With ωB97M-V//ωB97X-D3(BJ), we obtain for the gas-phase dissociation Zr(SiH3)(OMe)3⁻ → Zr(SiH3)(OMe)2 + OCH3⁻ (remark: not checked against measurements) a dissociation energy at 0 K of 3.75 eV. Calculations on vacancy-compensated P21/c HfO$_2$ with 6.25 cation% Al and 1.56% of the O sites empty (dopants filling adjacent cation layers in sequence, layer normal along c of the polar phase) (Hf$_{30}$Al$_2$O$_{63}$ cell at its equilibrium lattice parameters) with r2SCAN+rVV10 yield a mean static permittivity (at fixed strain) of 17.6, a lowest principal static permittivity (at fixed strain) of 14.9, a middle principal static permittivity (at fixed strain) of 18.3 and a highest principal static permittivity (at fixed strain) of 19.6. Calculations on the aqueous-phase water attack that cleaves the Si-C bond of a low-k carbon-doped oxide model (the Si(OH)F$_2$-CH$_3$ cluster) (extra explicit H2O: 3, medium: pure water, path: associative, not the lowest found) with ωB97M-V/C-PCM//B3LYP-D4 (remark: this method missed its lab check) yield a Gibbs energy barrier at 25 °C (largest rise from the reactants or any minimum reached first) of 173.1 kJ/mol. Calculations on tetragonal Ta$_5$As$_4$ (tantalum arsenide) (I4/m, no. 87) (r²SCAN geometry) with LAK + Boltzmann transport with a constant relaxation time (remark: the same calculation in r2SCAN missed its lab check on Hall coefficients for a constant mean free path; so anisotropic that a polycrystal's value can lie far from the mean) yield an ordinary weak-field Hall coefficient at 295 K (negative if electron-like) (field along a) of 0.014 ×10⁻¹⁰ m³/C, an ordinary weak-field Hall coefficient at 295 K (negative if electron-like) (field along c) of -37.4 ×10⁻¹⁰ m³/C and an ordinary weak-field Hall coefficient at 295 K (negative if electron-like) (averaged over directions) of -12.4 ×10⁻¹⁰ m³/C. Calculations on the reaction of Rh(CH$_3$CH(CH$_2$)CH$_3$)(PF$_3$)$_2$* with H* to form Rh(PF$_3$)$_2$* and CH$_3$CH(CH$_3$)CH$_3$* on Al/Rh-terminated RhAl(110) with rev-vdW-DF2 (remark: this method missed its lab check) yield an activation barrier from the separately adsorbed reactants of 0.34 eV. Calculations on a Si vacancy (VSi) in orthorhombic zirconium monosilicide (Cmcm, no. 63) with RPBE + dilute-defect thermodynamics (remark: the same calculation in r2SCAN missed its lab check on diffusion in compounds) yield an effective (Arrhenius) formation energy at 300 °C (stoichiometric crystal) of 2.10 eV, an effective (Arrhenius) formation energy at 300 °C (0.2 at.% excess Si) of 3.54 eV and an effective (Arrhenius) formation energy at 300 °C (0.2 at.% excess Zr) of 0.00 eV. With rev-vdW-DF2//r2SCAN+rVV10, we obtain for the etch step *NH2 + *NH → *N + NH3(g) (NH3 forming from NH2 and a neighbouring NH; once the site has reacted with 3 HCl) on clean GaN(10-10) (0.99 nm² supercell) (remark: not checked against measurements; a better way to the gas may need less) a desorption energy of the gaseous product of 1.32 eV. With harmonic transition-state theory on optB88-vdW//rev-vdW-DF2, we obtain for CH$_2$NH$_2$* dissociation to CHNH$_2$* + H* over the hexagonal MoSi$_2$(10-11) surface with Si termination (remark: the same calculation in rev-vdW-DF2 missed its lab check on barriers; the surface itself rearranges) a log10 of the forward rate constant in s⁻¹ (200 °C) of 5.0, a log10 of the forward rate constant in s⁻¹ (300 °C) of 6.4 and a log10 of the forward rate constant in s⁻¹ (400 °C) of 7.3.